Calculated properties

[LAK on r2SCAN geometries] amorphous-phase InGaZnO4, O atom (bonded to 1 In, 1 Ga and 1 Zn; to 2 Ga and 1 Zn without the defect; 2.79 Å from the defect) at interstitial H (charge +1; as a hydroxyl; nearest metals Ga at 2.3 Å, In at 2.5 Å, Zn at 2.5 Å, In at 2.8 Å and In at 3.4 Å) (remark: such values missed their lab check; a learned potential made the glass; includes a lasting rearrangement of the glass; the sign means little, as η is near 1): C_Q (e²qQ/h) of ¹⁷O = 4.22 MHz